mercury gallium aluminum oxide (HgGaAlO4) in #160
functional: DFT-PBEsol
unit-cell parameter a: 3.138 angstrom
length of lattice vector c: 28.07 angstrom
density ρ: 7.519 g cm⁻³
average nearest-neighbor distance ⟨dNN⟩: 1.957 angstrom
minimum nearest-neighbour distance: 1.830 angstrom

Bi1 Sb1 Se1 Te2 in #160, P substituting for Se, substitution level 1/7
functional: PBE+D3(BJ)
unit-cell parameter a: 4.216 angstrom
length of lattice vector c: 29.52 angstrom
average nearest-neighbor distance at the 6-coordinate dopant site: 2.904 angstrom
per-atom volume change ΔV/V0: -1.312 %

Fe-Pt-Ni compound FePtNi6 in #225, Co substituting for Pt, substitution level 1/4
functional: DFT-PBEsol
unit-cell parameter a: 7.061 angstrom
average nearest-neighbor distance at the 12-coordinate dopant site: 2.448 angstrom
per-atom volume change ΔV/V0: -1.532 %

ZrTi2C in P63/mmc
functional: DFT-PBEsol
unit-cell parameter a: 3.031 angstrom
length of lattice vector c: 15.21 angstrom
density ρ: 5.459 g cm⁻³
average nearest-neighbor distance ⟨dNN⟩: 2.332 angstrom
minimum nearest-neighbour distance: 2.099 angstrom

Al1 B1 P2 in #156
functional: DFT-r2SCAN
unit-cell parameter a: 3.508 angstrom
length of lattice vector c: 17.94 angstrom

In2SbAs in P-4m2, Mg substituting for In, 1 in 16
functional: DFT-PBEsol
unit-cell parameter a: 4.433 angstrom
length of lattice vector c: 6.347 angstrom
average nearest-neighbor distance at the 4-coordinate dopant site: 2.695 angstrom
per-atom volume change ΔV/V0: -0.590 %

K3Mo2O7I in P63/mmc, V substituting for Mo, 1 in 4
functional: DFT-PBEsol
unit-cell parameter a: 6.063 angstrom
length of lattice vector c: 15.65 angstrom
average nearest-neighbor distance at the 4-coordinate dopant site: 1.722 angstrom
per-atom volume change ΔV/V0: -1.372 %

C4 Ge1 Si4 Sn1 in #156, B substituting for C (site 1 of 4), substitution level 1/12
functional: DFT-PBE
unit-cell parameter a: 3.324 angstrom
length of lattice vector c: 14.19 angstrom
average nearest-neighbor distance at the 4-coordinate dopant site: 2.011 angstrom
per-atom volume change ΔV/V0: 1.569 %